First-principles data

Crystal & Symmetry & System & Functional & Remark & Defect formation energy [eV] \\
\hline
tetragonal VAu & P4/nmm, no. 129 & neutral Au vacancy, supercell of 32 atoms, under vanadium-rich conditions & MS-PBEl & doubtful: it includes the strain energy of another functional's geometry & 1.6 \\
orthorhombic Ba$_{2}$Au$_{3}$Cu & Fmmm, no. 69 & neutral Cu vacancy, vs. pure elements, 36 atoms/cell & HSE & doubtful: it includes the strain energy of another functional's geometry & 0.1 \\
Mg2RhAl4Ge2 & C2/m & neutral Al vacancy, 36-atom cell, from the pure elements & PET-OMat-S (machine-learned potential) & - & 1.3 \\
Ti6Ir5 & Cmmm & neutral Ir interstitial, 33-atom cell, Ir-rich & MACE-MPA-0 (machine-learned potential) & doubtful & -1.6 \\
monoclinic PdCo$_{7}$Si$_{2}$Ge$_{2}$ & Pm, no. 6 & neutral B interstitial defect, vs. pure elements, 24 atoms/cell & GGA-PBEsol & - & 1.1 \\
cubic HfMoCr$_{4}$ & F$\bar{4}$3m, no. 216 & neutral Mo vacancy, vs. pure elements, 24 atoms/cell & HSE & doubtful: it includes the strain energy of another functional's geometry & 4.5 \\
trigonal CsScCdCl$_{6}$ & P312, no. 149 & neutral antisite Cd on the Cl sublattice, vs. pure elements, 27 atoms/cell & r2SCAN+D3(BJ) & - & 4.6 \\
orthorhombic InCu$_{3}$Ga$_{4}$O$_{8}$ & Pmm2, no. 25 & neutral antisite In on the Ga sublattice (site 1 of 2), vs. pure elements, 32 atoms/cell & LDA & doubtful: it includes the strain energy of another functional's geometry & 1.5 \\
Pd14ZnAs & Amm2 & neutral Pd vacancy (site 6 of 7), 32-atom cell, from the pure elements & GGA-PBEsol & - & 1.0 \\
rhombohedral Sb$_{4}$Se$_{3}$ & R$\bar{3}$m, no. 166 & neutral Se vacancy (3-fold site), supercell of 28 atoms, under selenium-rich conditions & r2SCAN+D3(BJ) & - & 1.8 \\
CrRuFeGe & R3m & neutral Ge vacancy, 32-atom cell, from the pure elements & GGA-PBEsol & - & 2.9 \\
tetragonal Sr$_{3}$Mg$_{2}$ & P4/mmm, no. 123 & neutral Sr vacancy (site 1 of 4), supercell of 40 atoms, under magnesium-rich conditions & GGA-PBEsol & doubtful & 1.4 \\
triclinic ZnInGaSe$_{3}$Te & P1, no. 1 & neutral native In interstitial, vs. pure elements, 35 atoms/cell & GGA-PBEsol & - & 2.0 \\
tetragonal Y$_{5}$IrZn$_{4}$ & P4/mmm, no. 123 & neutral antisite Zn on the Y sublattice (site 3 of 3), vs. pure elements, 40 atoms/cell & r2SCAN+SOC & doubtful: it includes the strain energy of another functional's geometry & 1.6 \\
trigonal Mg$_{3}$Ag$_{2}$Ga$_{4}$Al$_{2}$ & P$\bar{3}$m1, no. 164 & neutral Ga vacancy (10-fold site), vs. pure elements, 44 atoms/cell & r2SCAN+rVV10 & doubtful: it includes the strain energy of another functional's geometry & 0.2 \\
Cr2Ir & Fd-3m & neutral O interstitial, 24-atom cell, Ir-rich & GGA-PBEsol & - & 1.0 \\
rhombohedral Pt$_{2}$NiCuAl$_{2}$ & R3m, no. 160 & neutral H interstitial defect, vs. pure elements, 24 atoms/cell & vdW-DF2 & doubtful: it includes the strain energy of another functional's geometry & 0.7 \\
orthorhombic Ti$_{3}$Mo$_{13}$ & Amm2, no. 38 & neutral Mo vacancy (site 1 of 7), supercell of 32 atoms, under titanium-rich conditions & r²SCAN & - & 3.4 \\
trigonal TiPt$_{3}$Si$_{6}$ & P3m1, no. 156 & neutral Pt vacancy (site 1 of 3), vs. pure elements, 30 atoms/cell & HSE & doubtful: it includes the strain energy of another functional's geometry & 2.7 \\
InAl3P3As & Cm & neutral In vacancy, 48-atom cell, from the pure elements & revTPSS & doubtful: it includes the strain energy of another functional's geometry & 4.0 \\
rhombohedral Ti$_{2}$PdCu$_{2}$Zn$_{2}$ & R$\bar{3}$m, no. 166 & neutral antisite Pd on the Zn sublattice, vs. pure elements, 28 atoms/cell & SOGGA & doubtful: it includes the strain energy of another functional's geometry & -0.1 \\
MnPd14Ga & P4/mmm & neutral Pd vacancy (site 5 of 5), 32-atom cell, from the pure elements & r2SCAN+rVV10 & doubtful: it includes the strain energy of another functional's geometry & 1.5 \\
monoclinic Zn$_{3}$Al$_{2}$Zr$_{3}$N$_{8}$ & Cm, no. 8 & neutral Zr vacancy (site 2 of 2), vs. pure elements, 32 atoms/cell & PET-OMat-S (machine-learned potential) & - & 9.3 \\
tetragonal YRh$_{4}$CuGa$_{2}$ & P4/mmm, no. 123 & neutral antisite Rh on the Ga sublattice (8-fold site), vs. pure elements, 32 atoms/cell & GGA-PBEsol & - & 3.5 \\
monoclinic In$_{4}$GaAs$_{5}$ & Cm, no. 8 & neutral As vacancy (site 5 of 5), vs. pure elements, 30 atoms/cell & r²SCAN & - & 2.7 \\
trigonal LaAgCdP$_{2}$ & P3m1, no. 156 & neutral antisite Cd on the P sublattice (next to 1 Ag, 3 Cd and 3 La), vs. pure elements, 30 atoms/cell & PET-MAD-S 1.6 (machine-learned potential) & - & 2.7 \\
orthorhombic In$_{3}$GaP$_{4}$ & I2$_{1}$2$_{1}$2$_{1}$, no. 24 & neutral antisite P on the In sublattice (site 2 of 3), vs. pure elements, 32 atoms/cell & PET-OMat-S (machine-learned potential) & - & 2.0 \\
tetragonal RhPtNiAl$_{3}$ & P4mm, no. 99 & neutral antisite Al on the Pt sublattice, vs. pure elements, 24 atoms/cell & r2SCAN+SOC & - & 1.9 \\
Ca2Pt3PdGe4 & P-4m2 & neutral Pd-on-Pt antisite (4-fold site), 30-atom cell, from the pure elements & rev-vdW-DF2 & - & 0.1 \\
rhombohedral LiFePb$_{2}$O$_{6}$ & R3, no. 146 & neutral antisite Li on the Pb sublattice (site 1 of 2), vs. pure elements, 40 atoms/cell & AM05 & doubtful: it includes the strain energy of another functional's geometry & -5.1 \\
hexagonal CaF$_{2}$ & P$\bar{6}$2m, no. 189 & neutral F vacancy (4-fold site), supercell of 54 atoms, under calcium-rich conditions & GGA-PBEsol & - & 0.8 \\
orthorhombic SiGe & Pmm2, no. 25 & neutral Si vacancy (site 4 of 5), supercell of 64 atoms, under germanium-rich conditions & TM & doubtful: it includes the strain energy of another functional's geometry & 3.2 \\